Task: estimate the r2SCAN+rVV10 result for the reaction Si-H + HCl → Si-Cl + H2 of one molecule with one Si-H bond in Si46N32C26H28 model of a-SiCN:H at 21 at% H (at one 1.5 Å bond picked as typical, with the attacked Si bonded to H at 1.50, C at 1.82, C at 1.84 and C at 1.88 Å, and the leaving H to 1 Si, with the molecule beside it, before it reacts) (remark: the glass is a bond-switching model; other bonds change too).
Answer: q_Bader(attacked Si) 2.76 e, q_Bader(leaving H) -0.68 e, Bader charge on the Cl atom of the molecule -0.30 e and atoms-in-molecules (AIM) net charge of the transferred hydrogen 0.28 e